{"compound": "Nb2Si3C5", "space_group": "P3m1", "system": "Ge substituting for C (site 3 of 5), 1 in 20", "method": "DFT-PBEsol", "density of states within about 0.4 eV of the Fermi level [states/eV per atom]": 0.338}
{"compound": "cubic PrNi₄Cd", "space_group": "F4̄3m, No. 216", "system": "Ga-for-Cd substitution, 1 in 4", "method": "BEEF-vdW", "remark": "doubtful: it includes the strain energy of another functional's geometry", "substitution energy [eV]": -0.4}
{"compound": "hexagonal Ge₅Si(101̄0) slab", "space_group": "P6̄2m, No. 189", "system": "11.9 Å film, hydrogen-capped", "method": "DFT-r2SCAN", "surface energy relative to the bulk and H2 molecules [J/m²]": 0.342}
{"compound": "orthorhombic SrLaAgSeTe₂", "space_group": "Cmcm, No. 63", "method": "DFT-HSE06", "calculated widest gap near the Fermi level [eV]": 1.646, "calculated gap between filled and empty levels [eV]": 1.646}
{"compound": "monoclinic PdNiSi₂", "space_group": "P2₁/m, No. 11", "method": "DFT (LDA)", "energy of formation [eV/atom]": -0.6}
{"compound": "monoclinic HfSeTe", "space_group": "Pm, No. 6", "system": "isolated sheet, 1 layer", "method": "r2SCAN+rVV10+SOC", "remark": "doubtful: it includes the strain energy of another functional's geometry", "energy of formation [eV/atom]": -1.2}
{"compound": "pyrite-type ZnO₂", "method": "MACE-MPA-0 (machine-learned potential)", "volume [Å³/atom]": 10}
{"compound": "rhombohedral Y₃TiO₆", "space_group": "R3, No. 146", "method": "DFT-r2SCAN", "energy of formation [eV/atom]": -3.6}
{"compound": "YAM (Y₄Al₂O₉)", "system": "neutral Al vacancy (site 2 of 2), 60-atom cell", "method": "DFT-HSE06", "calculated widest gap near the Fermi level [eV]": 2.852, "calculated gap between filled and empty levels [eV]": 2.361, "net spin moment of the cell [μB]": 3, "largest spin moment on one atom [μB]": 0.850}
{"compound": "Li3NbO4", "space_group": "I-43m", "system": "Al substituting for Nb, 1 in 4", "method": "r2SCAN+D3(BJ)", "substitution energy [eV]": 5.0}
{"compound": "CsI2Br", "space_group": "Pnma", "system": "(001) surface, 14.5 Å film", "method": "r2SCAN+D4", "electron affinity [eV]": 4.0}
{"compound": "hexagonal MnPtGe(112̄0) slab", "space_group": "P6̄m2, No. 187", "system": "4.2 Å film", "method": "DFT-HSE06", "calculated band gap [eV]": 0.0}
{"compound": "monoclinic In₄GaAl₃N₈", "space_group": "Pm, No. 6", "method": "DD-r2SCANH", "calculated widest gap near the Fermi level [eV]": 2.480, "calculated gap between filled and empty levels [eV]": 2.480}
{"compound": "trigonal Ir₃Si₂(112̄0) slab", "space_group": "P3̄m1, No. 164", "system": "7.9 Å film", "method": "HSE12", "remark": "doubtful: it includes the strain energy of another functional's geometry", "surface energy [J/m2]": 2.6}
{"compound": "orthorhombic TiIn₂(100) slab", "space_group": "Cmmm, No. 65", "system": "8.5 Å film", "method": "v2-sregTM", "density of states within about 0.2 eV of the Fermi level [states/eV per atom]": 0.864}
{"compound": "monoclinic NbSeI₃", "space_group": "C2/c, No. 15", "system": "Sb-for-Se substitution, 1 in 8", "method": "r2SCAN+D3(BJ)", "lattice constant a [Å]": 7.183, "lattice constant b [Å]": 14.12, "lattice constant c [Å]": 13.75, "mean distance from the doped site to its 3 nearest neighbours [Å]": 2.783, "change in volume per atom [%]": 1.252}
{"compound": "tetragonal ScPd₅Ag₂(100) slab", "space_group": "I4/mmm, No. 139", "system": "8.0 Å film", "method": "DFT-r2SCAN", "surface energy [J/m2]": 1.5}
{"compound": "BaZrWN4", "space_group": "P21/m", "system": "neutral N vacancy (site 2 of 3), 28-atom cell, from the pure elements", "method": "DFT-r2SCAN", "defect formation energy [eV]": 3.5}
{"compound": "Cu2InGaO4", "space_group": "P-3m1", "method": "DFT-r2SCAN", "lattice constant a [Å]": 3.137, "lattice constant c [Å]": 11.59}
{"compound": "hexagonal Au₂Sn₃", "space_group": "P6₃/mmc, No. 194", "method": "PET-MAD-S 1.6 (machine-learned potential)", "volume [Å³/atom]": 24}
{"compound": "Pd8In2Bi", "space_group": "P4/mmm", "method": "vdW-DF2", "density of states within about 0.4 eV of the Fermi level [states/eV per atom]": 0.428}
{"compound": "hexagonal Zr₅ZnSn₃", "space_group": "P6₃/mcm, No. 193", "system": "Ga-for-Zn substitution, 1 in 4", "method": "MACE-MPA-0 (machine-learned potential)", "substitution energy [eV]": -0.7}
{"compound": "tetragonal ZrNi₂Si₂", "space_group": "I4/mmm, No. 139", "system": "Zn-for-Si substitution, 1 in 10", "method": "DFT-PBEsol", "substitution energy [eV]": 1.8}
{"compound": "orthorhombic ZrGeSeTe₃", "space_group": "Cmc2₁, No. 36", "system": "isolated sheet, 2 layers", "method": "r2SCAN+D3(BJ)", "cleavage energy [J/m2]": 0.4}